Cr<sub>2</sub>YbSi<sub>2</sub> [I4/mmm, tetragonal] / SevenNet-l3i5 (machine-learned potential) / formation energy per atom: -0.31 eV per atom
AuCu<sub>2</sub>Co<sub>2</sub>Hf<sub>3</sub> [Ama2, orthorhombic] / r2SCAN+rVV10 (remark: doubtful: it includes the strain energy of another functional's geometry) / formation energy per atom: -0.28 eV per atom
In<sub>2</sub>Y<sub>2</sub>SeS<sub>5</sub> [Cm, monoclinic] / r2SCAN+D3(BJ) / formation energy per atom: -1.57 eV per atom
InCu<sub>2</sub>BaSe<sub>4</sub> [I-42m, tetragonal] / MACE-MPA-0 (machine-learned potential) / formation energy per atom: -0.71 eV per atom